r2SCAN gives the (110) surface plane of Ge2 Mg1 O5 in Cmcm an ionization potential (IP) of 7.12 eV.